Calculated properties

Within DFT-PBEsol, ordered HfGe0.5Si0.5Te (P-4m2) is found to have a computed band gap Eg of 0.00 eV.
In5NP4 (R3m) was studied in DFT-PBE, where its heat of formation equals -0.07 eV/atom.
Within r²SCAN+rVV10, orthorhombic perovskite sodium trifluorozincate (+3% equibiaxial strain in (001)) is found to have a computed direct gap Eg,dir of 4.448 eV.
Within DFT-PBE, NiRu3Si8 (Pm-3m) is found to have a mean density of states in a window of roughly ±0.4 eV centred on EF of 0.494 states/eV per atom.
SiGe (P63/mmc) was studied in DFT-PBE (remark: doubtful), where its mean density of states in a window of roughly ±0.2 eV centred on EF equals 0.348 states/eV per atom and its ⟨vF⟩ equals 11.68 10⁵ m/s.
ScTaNO (P-6m2) was studied in MACE-MPA-0 (machine-learned potential), where its isotropic shear modulus μ (Hill approximation) equals 146.3 GPa, its polycrystalline Young's modulus (Hill) equals 370.4 GPa, its elastic stiffness c11 equals 461.4 GPa, its elastic stiffness c12 equals 156.2 GPa, its elastic stiffness c13 equals 155.7 GPa and its elastic stiffness c33 equals 518.5 GPa.
Ag3Al5 intermetallic (Amm2) (uniaxial strain ε = +1.5% along [001]) was studied in EAM (force field), where its E_strained − E_unstrained equals 0.853 meV/atom and its stress along the uniaxial loading direction (positive for tension) equals 1.027 GPa.
Co3Cu3Cd2N2 (cobalt copper cadmium nitride) (P-4m2) was studied in HSE03, where its computed band gap Eg equals 0.00 eV.